DFT results

We ran MACE-MPA-0 (machine-learned potential) on Bi3SbS4O4 (No. 38) (remark: doubtful: the cell and its end members may not have kept one structure) and found that its energy of mixing from BiSO and SbSO in the I4/mmm structure is -10.68 meV/atom.